When a Ga atom (bonded to 5 O; 3.88 Å from the defect) at interstitial H (charge +1; as a hydroxyl; nearest metals Zn at 2.4 Å, In at 2.7 Å, In at 2.7 Å, In at 2.7 Å and Ga at 3.4 Å) in amorphous In-Ga-Zn-O (In:Ga:Zn = 3:1:2) is calculated with r2SCAN (remark: such values missed their lab check; a learned potential made the glass), the C_Q (e²qQ/h) of ⁷¹Ga is -14.9 MHz and the electric field gradient asymmetry parameter is 0.74.

We ran HSE06 (partly with r2SCAN force constants) + T-matrix and Boltzmann transport on a substitutional sulfur impurity in diamond-cubic germanium (defect charge +1, spin moment 1 μ_B, 1×10²⁰ defects per cm³, phonon-electron scattering not included) (remark: the same calculation in r2SCAN missed its lab check on dopants that give free carriers; leaves out scattering by the defect's spin or reorientation; from a small supercell, whose images affect the defect strongly) and found that its lattice thermal conductivity reduction at 300 K is 50 % and its Δ(1/κ) at 300 K is 15 m K/kW.

We ran r2SCAN on an isolated 1.24 nm thick (111) slab of Cu (copper) (space group Fm-3m) (slab of 6 atomic layers, ordered H adlayer (9 atoms/nm²) on the top surface, 300 K, transport along [10-1]) (remark: not checked against measurements) and found that its conductance per unit width in the ballistic limit is 13.4 G₀/nm, its ballistic conductance per unit cross-sectional area is 0.836 ×10¹⁵ S/m², its ballistic conductance per unit area normalised by its bulk value is 0.712, its σ/σ_bulk (same constant τ) is 0.501 and its ballistic conductance relative to the clean film along the same crystal direction is 0.693.

We ran B2GP-PLYP-D3(BJ)//ωB97X-D3(BJ) on the gas-phase electron-impact dissociative ionization MoH(CO)2 + e⁻ → H⁺ + Mo(CO)2 + 2e⁻ (remark: not checked against measurements; a ground state's spin is unsure) and found that its 0 K thermochemical threshold energy is 16.30 eV.